DFT results

When S diffusing interstitially in dinickel silicide in Pnma is calculated with r²SCAN (remark: not checked against measurements; the small cell strains the interstitial, raising its energy; the small cell strains the saddle, raising its energy; an unconverged hop may be higher), the classical migration barrier in the [010] direction (no zero-point correction) is 0.17 eV and the energy barrier to diffusion along [010] with zero-point correction is 0.16 eV.